compound & symmetry & functional & remark & bulk modulus [GPa] \\
\hline
ThCa2Te2S2 & Cmmm, #65 & SevenNet-0 (machine-learned potential) & - & 33 \\
Mg2Ge4Te2SSe3 & Cm & PET-OMAD-S (machine-learned potential) & - & 37 \\
ZnGaZr4C2 & P-6m2, #187 & HSE & - & 124 \\
Ni3PdSi2 & P4mm, #99 & GGA-PBEsol & - & 207 \\
W2Mo2SeS7 & P1 & GFN1-xTB (tight binding) & doubtful: it relaxed to a cell whose proportions differ from the given one's by over 8% & 57 \\
Ga2CuAuO4 & P-6m2, #187 & PET-MAD-S 1.6 (machine-learned potential) & - & 166 \\
YCd2BiO6 & R3 & GGA-PBEsol & - & 140 \\
Au2LaSrP2 & P-3m1, #164 & HSE & - & 82 \\
LaScGa4 & P6/mmm & GGA-PBEsol & - & 81 \\
Pb3GeSe4 & P4/mmm, #123 & PET-OMat-S (machine-learned potential) & - & 49 \\
Ag8Re & I4/mmm, #139 & GGA-PBEsol & - & 132 \\
Cu3Au-type SnPd3 & - & GGA-PBEsol & - & 179 \\